Computed values

1. orthorhombic CoIr2Ni3GeSi5 (space group Pmm2): rMS-RPBEl theoretical VBM–CBM gap 0.00 eV
2. tetragonal SrCdW2O8 (space group I-4): r²SCAN average volume per atom 13.6 Å3/atom
3. Re3Se2Te4 (space group P3m1): MS0 (remark: doubtful: it includes the strain energy of another functional's geometry) heat of formation 0.18 eV/atom
4. tetragonal Mn2FeInN (space group P4/mmm): SCAN (remark: doubtful: it relaxed to a cell whose proportions differ from the given one's by over 8%) average volume per atom 12.8 Å3/atom
5. TbCuC2 (space group Amm2): MS-B86bl total magnetic moment per atom 1.47 μ_B/atom
6. AgCu4Sn (space group F-43m): GGA-PBEsol compression modulus 130 GPa
7. TiNi2Pd2Cu3 (space group P4mm): r²SCAN (remark: doubtful: it includes the strain energy of another functional's geometry) heat of formation -0.26 eV/atom
8. tetragonal Ru4FeAl3 (space group P4/mmm): PET-OMat-S (machine-learned potential) VRH shear modulus G 101.8 GPa, E_Hill 263.5 GPa, ν (Hill average) 0.295, longitudinal wave velocity of the polycrystalline aggregate 6.437 km/s, isotropic aggregate VS 3.473 km/s, θD from the mean sound velocity 487.0 K
9. ferruccite (NaBF4) (space group Cmcm), +2.4% uniaxial strain along [001], other dimensions held: HSE06@PBE theoretical VBM–CBM gap 10.22 eV
10. hexagonal Ni6Ge2Si (space group P-62m): GGA-PBEsol (remark: without LO-TO splitting) highest-frequency Γ mode without LO–TO splitting 398 cm⁻¹
11. monoclinic caesium uranyl chloride (Cs2UO2Cl4) (space group C2/m), under biaxial strain of +2.25% in the (001) plane, other dimensions fixed: MGGAC theoretical Eg^dir 2.447 eV
12. cubic FeNi3S4 (space group P-43m), ε_biax = +1% in the (001) plane: GGA-PBEsol average volume per atom 16.2 Å3/atom
13. MgNdNi2P2 (space group P-3m1): PBEsol+U density of states within about 0.2 eV of the Fermi energy 0.479 states/eV per atom, spin polarization near the Fermi level -1.42 %, largest on-site spin moment 2.877 Bohr magnetons
14. Mn2N (space group P-31m): GGA-PBEsol isotropic aggregate VS 3.866 km/s, θD from the mean sound velocity 612.1 K
15. tetragonal NaIn3Sb2Te2 (space group P-4m2), keeping the AgIn3Sb2Te2 lattice: B3LYP theoretical VBM–CBM gap 1.39 eV
16. orthorhombic Zn4S2SeTe (space group Aem2): HSE heat of formation -0.81 eV/atom